Simulation summary

According to r2SCAN meta-GGA, BGe₂Ru₃Zr₃ (space group P6̄2m, #189) has an interband ε2 (0.5 eV) of 17, an interband ε2 (0.75 eV) of 27, an interband ε2 (1 eV) of 18, an interband ε2 (1.25 eV) of 25, an interband ε2 (1.5 eV) of 26 and an interband ε2 (2 eV) of 30.

At the r2SCAN meta-GGA level, Ca3Ag2Al (space group P4/mmm) shows an interband ε2 (0.5 eV) of 48, an interband ε2 (0.75 eV) of 32, an interband ε2 (1 eV) of 16, an interband ε2 (1.25 eV) of 12, an interband ε2 (1.5 eV) of 9.5 and an interband ε2 (2 eV) of 7.8.

According to r2SCAN meta-GGA, LaNi2Sn (space group Pmma) has an interband ε2 (0.5 eV) of 83, an interband ε2 (0.75 eV) of 52, an interband ε2 (1 eV) of 35, an interband ε2 (1.25 eV) of 25, an interband ε2 (1.5 eV) of 19 and an interband ε2 (2 eV) of 16.

At the r2SCAN meta-GGA level, Ga₂Mg₃Pd₂ (space group R3̄m, #166) shows an interband ε2 (3 eV) of 11 and an interband ε2 (5 eV) of 4.4.

At the r2SCAN meta-GGA level, Cd₃OsSc₄ (space group P4/mmm, #123) shows an interband ε2 (3 eV) of 11 and an interband ε2 (5 eV) of 10.

At the r2SCAN meta-GGA level, CaHgSn (space group P6₃mc, #186) shows an interband ε2 (3 eV) of 14 and an interband ε2 (5 eV) of 4.7.

According to r2SCAN meta-GGA, Mg₂Pt₃Zn₄ (space group C2/m, #12) has an interband ε2 (3 eV) of 12 and an interband ε2 (5 eV) of 6.7.

At the r2SCAN meta-GGA level, Sc2Ir12P7 (space group P-6) shows an interband ε2 (0.5 eV) of 51, an interband ε2 (0.75 eV) of 28, an interband ε2 (1 eV) of 18, an interband ε2 (1.25 eV) of 17, an interband ε2 (1.5 eV) of 16 and an interband ε2 (2 eV) of 17.